* Ca2ZnSi (P2_1/m, No. 11): r2SCAN meta-GGA unscreened plasma frequency 0.91 eV, root-mean-square Fermi velocity 2.47 ×10⁵ m/s, bulk resistivity × electron mean free path 178 ×10⁻¹⁶ Ω m², minimum unscreened plasma frequency 0.54 eV, plasma frequency along the direction where it is highest 1.16 eV, best-axis ρλ 135 ×10⁻¹⁶ Ω m²
* LaTi4N6 (Cmcm, No. 63): r2SCAN meta-GGA unscreened plasma frequency 2.50 eV, root-mean-square Fermi velocity 3.35 ×10⁵ m/s, bulk resistivity × electron mean free path 31.2 ×10⁻¹⁶ Ω m², minimum unscreened plasma frequency 1.42 eV, plasma frequency along the direction where it is highest 3.73 eV, best-axis ρλ 15.8 ×10⁻¹⁶ Ω m²
* Ba2Rh5Ga4 (Fmmm, No. 69): r2SCAN meta-GGA unscreened plasma frequency 2.96 eV, root-mean-square Fermi velocity 3.77 ×10⁵ m/s, bulk resistivity × electron mean free path 23.4 ×10⁻¹⁶ Ω m², minimum unscreened plasma frequency 2.19 eV, plasma frequency along the direction where it is highest 3.74 eV, best-axis ρλ 15.9 ×10⁻¹⁶ Ω m²
* TiW (Pmmn, No. 59): r2SCAN meta-GGA unscreened plasma frequency 4.00 eV, root-mean-square Fermi velocity 3.13 ×10⁵ m/s, bulk resistivity × electron mean free path 10.7 ×10⁻¹⁶ Ω m², minimum unscreened plasma frequency 3.04 eV, plasma frequency along the direction where it is highest 5.30 eV, best-axis ρλ 6.23 ×10⁻¹⁶ Ω m²
* Pd14AgSn (P4/mmm, No. 123): r2SCAN meta-GGA unscreened plasma frequency 4.28 eV, root-mean-square Fermi velocity 3.07 ×10⁵ m/s, bulk resistivity × electron mean free path 9.80 ×10⁻¹⁶ Ω m², minimum unscreened plasma frequency 3.86 eV, plasma frequency along the direction where it is highest 4.48 eV, best-axis ρλ 9.10 ×10⁻¹⁶ Ω m²
* NbV2W3Mo6 (Cmmm, No. 65): r2SCAN meta-GGA unscreened plasma frequency 6.39 eV, root-mean-square Fermi velocity 7.49 ×10⁵ m/s, bulk resistivity × electron mean free path 9.72 ×10⁻¹⁶ Ω m², minimum unscreened plasma frequency 6.05 eV, plasma frequency along the direction where it is highest 6.62 eV, best-axis ρλ 8.85 ×10⁻¹⁶ Ω m²
* NbV2Rh3 (P4/mmm, No. 123): r2SCAN meta-GGA unscreened plasma frequency 5.25 eV, root-mean-square Fermi velocity 4.59 ×10⁵ m/s, bulk resistivity × electron mean free path 9.06 ×10⁻¹⁶ Ω m², minimum unscreened plasma frequency 3.64 eV, plasma frequency along the direction where it is highest 5.90 eV, best-axis ρλ 7.20 ×10⁻¹⁶ Ω m²
* Ag2CuTeSe4 (I-4, No. 82): r2SCAN+rVV10 unscreened plasma frequency 1.87 eV, root-mean-square Fermi velocity 2.48 ×10⁵ m/s, bulk resistivity × electron mean free path 37.8 ×10⁻¹⁶ Ω m², minimum unscreened plasma frequency 1.54 eV, plasma frequency along the direction where it is highest 2.01 eV, best-axis ρλ 31.2 ×10⁻¹⁶ Ω m²